First-principles data

compound	symmetry	case	method	remark	result
corundum (aluminium oxide)	-	defect pair of an oxygen monovacancy and germanium replacing aluminum (V_O–Ge_Al), charge -2, spin 1/2, about C1 symmetry, nucleus: O with 4 Al at 1.86 to 1.96 Å, 3.0 Å from the atom with the most spin	r²SCAN on HSE06 geometries	in a test radical the isotropic part was over 25% off the all-electron value	isotropic ¹⁷O hyperfine constant A_iso -24.7 MHz; ¹⁷O anisotropic hfi parameter (A∥ − a)/2 -2.50 MHz
quartz (silicon(IV) oxide)	P3₂21	defect pair of nitrogen replacing oxygen and gallium replacing silicon (N_O–Ga_Si), charge 0, spin 1, about C1 symmetry, nucleus: O with 1 Si at 1.59 Å and 1 Ga at 1.77 Å, 2.86 Å from the atom with the most spin	DD-PBE0 on HSE06 geometries	-	isotropic ¹⁷O hyperfine constant A_iso -2.45 MHz; ¹⁷O anisotropic hfi parameter (A∥ − a)/2 -1.15 MHz; ¹⁷O quadrupolar coupling constant CQ -4.86 MHz; spin density integrated over the atom's Voronoi cell 0.009 electrons
monoclinic hafnium dioxide	P2₁/c	nickel replacing hafnium (Ni_Hf), charge 0, spin 1, about C1 symmetry, nucleus: O with 3 Hf at 2.03 to 2.16 Å, 4.5 Å from the atom with the most spin	DD-PBE0 on HSE06 geometries	the ground state is unsure	isotropic ¹⁷O hyperfine constant A_iso -2.73 MHz; ¹⁷O anisotropic hfi parameter (A∥ − a)/2 -3.02 MHz; ¹⁷O quadrupolar coupling constant CQ -1.04 MHz; spin density integrated over the atom's Voronoi cell 0.033 electrons